Within RPBE, the coincidence interface of Si-terminated CoSi2(111) with Ti(0001) (7:12 coincidence cell, rotation angle 10.9°, Ti strained by -2.2% and -2.2%) (remark: not checked against measurements; an idealized interface; the partner has distorted; the interface was relaxed in a higher electronic state; its electronic or magnetic state is unsure) is found to have a work of cleavage in CoSi<sub>2</sub>, interfacial layer retained at the interface of 2.66 J m-2.